Task: estimate the rev-vdW-DF2 result for the band of the C-C stretch of CH bonded to two C and Ru (the lower in wavenumber of 2 such; one mode per cell) at the reacting site before the step O-Ru(C5H5)* + H2O → O-Ru(OH)* + CpH (earlier: RuCp2 binds at O-H and loses Cp as CpH) on low-cristobalite SiO2(101) (single-silanol coverage: 4.9 nm⁻²) (cell area 1.6 nm²) (remark: such values missed their lab check in r2SCAN+rVV10).
Answer: harmonic vibrational frequency 1095 cm⁻¹